| crystal | symmetry | case | method | result |
|---|---|---|---|---|
| CaPtSi | P213, cubic | - | r2SCAN | total solar absorptance of a smooth, flat surface 47 %; plasmonic quality factor −ε1/ε2 at 633 nm 0.00; optical reflectance for 633 nm light 56 %; visible light transmittance of a film 10 nm thick 25 % |
| PdTl | P63/mmc, hexagonal | - | r2SCAN | V/N 21.6 Å³ per atom |
| PbI2 | Pnnm, orthorhombic | - | a fit to the RPA's screening (on r2SCAN's bands) | range-separation parameter 1.09 Å⁻¹ |
| wurtzite-derived Zn3MoN4 | - | - | r2SCAN | E_f -0.36 eV per atom |
| Zr2B2S | P-6m2, hexagonal | - | phonons alone in PBEsol, at 300 K | electronic mean free path ℓ at T = 300 K 26.1 nm |
| Na8PdBi7Sb2 | P4/mmm, tetragonal | - | r2SCAN+rVV10 | V/N 26.6 Å³ per atom |
| NaBCNH3 | P-3m1 | - | HSE06 | computed minimum direct energy gap 6.97 eV; mass density 1.22 g/cm³; energy relative to the most stable decomposition products 299 meV per atom |
| LuPaO4 | P4/mmm | - | r2SCAN | optical dielectric constant calculated with r2SCAN 5.08 |
| ZrBeB | Pmma, orthorhombic | - | r2SCAN | E_f -0.61 eV per atom |
| NaLiCdO2 | I212121, orthorhombic | - | r2SCAN | E_f -1.49 eV per atom |
| GaAl2AsSe3 | Cm, monoclinic | gap: HSE06, wavelength: 589, thickness: 500 | an independent-particle absorption spectrum with spin-orbit coupling (r2SCAN, with HSE06's shift) | computed absorption onset offset E_onset − Eg including SOC 0.58 eV; n(589 nm) with SOC 2.77; double refraction at a wavelength of 589 nm with spin-orbit effects included 0.069 |
| Ca2Ti3O8 | P2/m, monoclinic | - | r2SCAN | mass density 3.46 g/cm³; energy relative to the most stable decomposition products 165 meV per atom; cohesive energy Ec 6.41 eV per atom |
| Mg2PdHg | Fm-3m, cubic | - | r2SCAN | photon-energy span of the hyperbolic band 0.00 eV; C* value in CIELAB colour space 5; L* value 92; color coordinate a* -4; b* color value (+ yellow, − blue) 3; lowest of the three principal plasma energies 7.94 eV |
| Sr2PbO4 | Pbam | - | HSE06 | net magnetic moment μ 0.00 μB/atom |
| Ni3B | Pnma, orthorhombic | - | r2SCAN, quasi-harmonic to first order | r2SCAN-calculated average linear thermal expansivity at T = 300 K 9.9 10⁻⁶/K; r2SCAN average linear TEC in the range 300–1000 K 11.3 10⁻⁶/K; average Grüneisen parameter at 300 K (r2SCAN) 1.87; r2SCAN thermal pressure coefficient at 300 K 7.21 MPa/K |
| NaPd3H | Pm-3m, cubic | - | r2SCAN | E_f -0.13 eV per atom |